At the r2SCAN+rVV10 level, O2 on unpassivated amorphous InGaZnO4 (associative (non-dissociative) adsorption at 0.86 nm⁻²) (remark: one small patch, and a learned potential made the glass) shows a shortest bond from adsorbate O to surface Zn of 2.38 Å and a largest change in O-O bond length on adsorption of 0.002 Å.

At the r2SCAN+rVV10 level, atomic O adsorbed on bare wurtzite ZnO(10-10) (coverage of 0.75 nm⁻²) (remark: a bond of the surface opens) shows a shortest bond from adsorbate O to surface Zn of 1.86 Å and a shortest bond from adsorbate O to surface O of 1.50 Å.